gaseous Sb(OEt) (name: ethoxoantimony) was studied in binary-encounter-Bethe (BEB) theory on Hartree-Fock orbitals with an ωB97M-V threshold (remark: this method missed its lab check), where its peak total electron-impact ionisation cross-section equals 11.3 Å².